Calculated properties

Task: estimate the a mean-field microkinetic model on RPBE//rev-vdW-DF2 (worse than guessing on published processes) result for thermal ALD of molybdenum films on Mo(110) from MoF6, with HCOOH as the second reactant (doses: 10 Pa for 2 s then 100 Pa for 10 s, with 5 s purges) (remark: this model missed its lab check; saturation is unsure, as dense layers rebuild the surface; no growth of Mo, with solid Mo4O11 favoured; that may be false, as this functional puts deposition too far uphill).
Answer: net Mo atom uptake per ALD cycle at 400 °C 0.00 atoms/nm²